Simulation summary

amorphous In-Ga-Zn oxide (In:Ga:Zn = 2:1:2), O atom (neighbours Ga at 1.79 Å (which has 4 O), Ga at 1.88 Å (3 O), Zn at 2.03 Å (6 O); 2.68 Å from the defect) at an O vacancy (charge 0; the missing O was bonded to 1 In and 2 Ga; nearest metals Ga at 1.2 Å, In at 1.9 Å, Ga at 2.1 Å, Ga at 3.3 Å and Zn at 3.4 Å) by r²SCAN with half a core hole (remark: such values missed their lab check; a learned potential made the glass; it may ionize in a larger cell) => O K-edge absorption onset shift relative to the same atom without the defect -0.64 eV, O K-edge NEXAFS centroid shift referenced to the same atom without the defect -0.04 eV
reaction Ru(EtCp)(dmpd)* + H* → Ru(EtCp)* + Hdmpd* on Ru(0001) precovered with 10.1 H per nm², 1.59 nm² cell, Hdmpd: 2,4-dimethyl-1,3-pentadiene, dmpd: 2,4-dimethylpentadienyl by optB88-vdW//rev-vdW-DF2 (remark: the same calculation in rev-vdW-DF2 missed its lab check on clean surfaces' barriers; the barrier may be too high, as the path starts above the reactants' lowest state; the search may have missed a lower arrangement of the layer; the path may rise further; only an estimate, as no saddle converged) => activation energy relative to the separately adsorbed reactants 1.35 eV
ZrCl4 adsorbate on a clean AlN(10-10) substrate, molecularly adsorbed at 1.08 per nm² by r²SCAN+rVV10 => net QTAIM charge of the adsorbate -0.78 e, adsorbate-induced shift of the vacuum level 0.26 eV
Si dangling bond (backed by two Ge and one O) with added Br near the interface of HfO2/SiO2 on Si0.75Ge0.25(001) strained to Si, d = 0.4 Å from interface 4 into Si0.75Ge0.25, lower Si0.75Ge0.25(001)/SiO2 interface by HSE06 (remark: one site in one model; shallow levels aren't counted; a lower structure may be missing) => stable charge state for EF from EV to EC in Si0.75Ge0.25 0.00 e